Simulation summary

Within GGA-PBEsol, a neutral H interstitial in CaLa6Te8 (space group I4/mmm) (30-atom cell) (remark: doubtful) is found to have a density of states within about 0.4 eV of the Fermi level of 0.421 states/eV per atom.
Within GGA-PBEsol, Na substituting for Ca in CaPtAl2 (space group R3m) (1 in 8) (remark: doubtful) is found to have a density of states within about 0.4 eV of the Fermi level of 0.400 states/eV per atom.
Within r²SCAN, Ca2HfZr3Ir4 (space group C222, No. 21) is found to have a density of states within about 0.4 eV of the Fermi level of 0.623 states/eV per atom and an energy of mixing from CaHf2Ir2 and CaZr2Ir2 in the I4/mmm structure of 1.081 meV/atom.
Within HSE, neutral nitrogen in an interstitial position in Ta4Al3 (space group P6/mmm, No. 191) (supercell size: 28 atoms) is found to have a density of states within about 0.4 eV of the Fermi level of 0.519 states/eV per atom.
Within GGA-PBEsol, Nb4SnC2P (space group P-6m2, No. 187) is found to have a density of states within about 0.4 eV of the Fermi level of 0.422 states/eV per atom.
Carbon on the boron site in Sc2TiRh5B2 (space group P4/mbm, No. 127) (1/8 substitution) was studied in BLYP, where its density of states within about 0.4 eV of the Fermi level equals 0.375 states/eV per atom.
Within HSE, sodium on the tantalum site in 1T-TaS2 (dopant: Na, 25%) is found to have a density of states within about 0.4 eV of the Fermi level of 0.060 states/eV per atom.
Silicon on the gallium site (site 1 of 5) in SrZn3Ga9 (space group C2/m, No. 12) (dopant: Si, 5.56%) was studied in r²SCAN, where its density of states within about 0.4 eV of the Fermi level equals 0.315 states/eV per atom.
A neutral missing strontium atom in SrPdIn (space group P-6m2, No. 187) (supercell size: 36 atoms) was studied in GGA-PBEsol, where its density of states within about 0.4 eV of the Fermi level equals 0.623 states/eV per atom.
A neutral magnesium-on-iron antisite defect in Mg2Fe3P (space group R-3m, No. 166) (supercell size: 24 atoms) was studied in mBEEF (remark: not the ground state), where its density of states within about 0.4 eV of the Fermi level equals 0.583 states/eV per atom, its spin polarisation near the Fermi level equals -32.07 %, its net spin moment of the cell equals 22.48 μB and its largest spin moment on one atom equals 2.342 μB.
Within HSE06+D3(BJ), Pt5Se7STe2 (space group P-1, No. 2) (near pair) is found to have a density of states within about 0.4 eV of the Fermi level of 0.160 states/eV per atom.
Within GGA-PBEsol, lead on the indium site (next to 6 Cu and 6 In) in CuIn (space group C2/m, No. 12) (1/15 substitution) is found to have a density of states within about 0.4 eV of the Fermi level of 0.270 states/eV per atom.
Within DFT-LDA, Mg substituting for Al in MoSi2-type Au2Al (space group I4/mmm) (1 in 9) is found to have a density of states within about 0.4 eV of the Fermi level of 0.239 states/eV per atom.
Within r²SCAN+rVV10, a neutral lead-on-palladium antisite defect in PbPdO2 (space group Imma, No. 74) (supercell size: 32 atoms) (remark: doubtful: the average over energy may be far from the value at the Fermi level itself, and can even change the other way) is found to have a density of states within about 0.4 eV of the Fermi level of 0.066 states/eV per atom.
Nickel on the gallium site in full-Heusler Co2MnGa (dopant: Ni, 25%) was studied in GGA-PBEsol, where its density of states within about 0.4 eV of the Fermi level equals 0.899 states/eV per atom, its spin polarisation near the Fermi level equals 16.25 %, its net spin moment of the cell equals 18.76 μB and its largest spin moment on one atom equals 2.675 μB.
Mn5Fe7Co2Ge2 (space group Pm, No. 6) was studied in r²SCAN, where its density of states within about 0.4 eV of the Fermi level equals 0.692 states/eV per atom, its spin polarisation near the Fermi level equals -9.78 %, its largest spin moment on one atom equals 3.314 μB and its energy of mixing from Fe6CoGe and Mn6CoGe in the R-3m structure equals -1.598 meV/atom.
Within HSE03, a neutral Te-on-Nb antisite in ZrNbTe4 (space group C2/m) (36-atom cell) is found to have a density of states within about 0.4 eV of the Fermi level of 0.405 states/eV per atom.
A neutral germanium-on-tin antisite defect (next to 1 Ge and 3 Sn) in Sn3GeSi2 (space group Cm, No. 8) (supercell size: 36 atoms) was studied in GGA-PBEsol, where its density of states within about 0.4 eV of the Fermi level equals 0.091 states/eV per atom.
RuRh2Pd (space group P4/mmm, No. 123) was studied in r²SCAN, where its density of states within about 0.4 eV of the Fermi level equals 1.103 states/eV per atom.
BaLa2Co (space group P-3m1, No. 164) was studied in GGA-PBEsol, where its density of states within about 0.4 eV of the Fermi level equals 1.024 states/eV per atom, its shear modulus (Hill average) equals 9.75 GPa, its Young's modulus (Hill average) equals 25.51 GPa, its elastic constant C11 equals 45.01 GPa, its elastic constant C12 equals 19.80 GPa and its elastic constant C13 equals 11.43 GPa.
Gallium on the tin site in La3Ir2PtSn3 (space group P31m, No. 157) (1/9 substitution) was studied in HSE, where its density of states within about 0.4 eV of the Fermi level equals 0.424 states/eV per atom.
Chlorine on the carbon site in Nb8CN4 (space group P4/mmm, No. 123) (1/4 substitution) was studied in r²SCAN, where its density of states within about 0.4 eV of the Fermi level equals 0.571 states/eV per atom.
Within HSE, Yb3InC (space group Pm-3m, No. 221) is found to have a density of states within about 0.4 eV of the Fermi level of 1.233 states/eV per atom.
Within GGA-PBEsol, cadmium on the aluminum site in W2MoAl (space group P4_2/mmc, No. 131) (1/8 substitution) is found to have a density of states within about 0.4 eV of the Fermi level of 0.393 states/eV per atom.
Ti2TaRu6Al3 (space group P-3m1, No. 164) was studied in AM05, where its density of states within about 0.4 eV of the Fermi level equals 0.689 states/eV per atom.
Within HSE, Rh2SnPb3 (space group Fmm2, No. 42) is found to have a density of states within about 0.4 eV of the Fermi level of 0.416 states/eV per atom and an energy of mixing from RhSn2 and RhPb2 in the I4/mcm structure of 15.93 meV/atom.
Within HSE12s, aluminum on the boron site in V5BGe3 (space group P6_3/mcm, No. 193) (1/4 substitution) is found to have a density of states within about 0.4 eV of the Fermi level of 0.440 states/eV per atom.
Within WC, 1T-PdSe2 is found to have a density of states within about 0.4 eV of the Fermi level of 0.403 states/eV per atom.
Ti3Te (space group Pm-3n, No. 223) was studied in vdW-DF3-opt2, where its density of states within about 0.4 eV of the Fermi level equals 1.393 states/eV per atom.
Within MS-PBEl, Pd4Cd3Ag2 (space group Immm, No. 71) is found to have a density of states within about 0.4 eV of the Fermi level of 0.342 states/eV per atom.
ScSe (space group P6_3/mmc, No. 194) was studied in GGA-PBEsol, where its density of states within about 0.4 eV of the Fermi level equals 0.680 states/eV per atom.
A neutral lanthanum-on-aluminum antisite defect in MgLa2Al (space group P4/mmm, No. 123) (supercell size: 32 atoms) was studied in OFR2, where its density of states within about 0.4 eV of the Fermi level equals 0.904 states/eV per atom.